First-principles data

[PBE] ordered AlP0.375As0.625 (#8), Cm ordering, 33% unlike pairs: ρ = 3.153 g/cm³, average nearest-neighbor distance ⟨d_NN⟩ = 2.428 Å, length of lattice vector a = 26.18 Å, unit cell dimension b = 3.994 Å, c-axis lattice parameter = 6.911 Å, conventional unit cell angle β = 95.02 degrees
[PBE] CsHgBr3 (#38), at 0.5 GPa: ρ = 5.320 g/cm³, average nearest-neighbor distance ⟨d_NN⟩ = 3.017 Å, minimum distance from Hg to any other atom = 2.821 Å
[PBE] CaTiN2 (#187): ρ = 3.472 g/cm³, average nearest-neighbor distance ⟨d_NN⟩ = 2.188 Å, length of lattice vector a = 3.791 Å, c-axis lattice parameter = 4.457 Å, ⟨d⟩ from the Ca site to its 5 NNs = 2.204 Å
[PBEsol] MgZnO2 (F-43m): ρ = 4.274 g/cm³, average nearest-neighbor distance ⟨d_NN⟩ = 1.968 Å, length of lattice vector a = 9.112 Å
[PBE] rhombohedral PbZrO3 (#160): ρ = 7.691 g/cm³, average nearest-neighbor distance ⟨d_NN⟩ = 2.115 Å, length of lattice vector a = 5.921 Å, c-axis lattice parameter = 7.389 Å, minimum distance from Pb to any other atom = 2.433 Å [expt.: PbZrO3 (Pbam): density = 8.3 g/cm³]
[PBEsol] Zr6CoAlSb (P-62c): ρ = 6.921 g/cm³, average nearest-neighbor distance ⟨d_NN⟩ = 2.771 Å, length of lattice vector a = 7.831 Å, c-axis lattice parameter = 6.823 Å
[PBEsol] GaSb3Se2Te4 (#8): ρ = 6.382 g/cm³, average nearest-neighbor distance ⟨d_NN⟩ = 2.805 Å, length of lattice vector a = 19.75 Å, unit cell dimension b = 4.108 Å, c-axis lattice parameter = 7.179 Å, conventional unit cell angle β = 99.67 degrees
[r²SCAN] O3-NaCrO2 (remark: not the ground state): ρ = 4.359 g/cm³, average nearest-neighbor distance ⟨d_NN⟩ = 2.098 Å, length of lattice vector a = 2.989 Å, c-axis lattice parameter = 15.80 Å, ⟨d⟩ from the Cr site to its 6 NNs = 2.014 Å [expt.: a = 2.96, c = 15.94 Å (O3)]